Formula  Symmetry  Method  Bulk modulus B0 [GPa]
Ag₄Al₃GaSe₈  P1  PET-OMAD-S (machine-learned potential)  57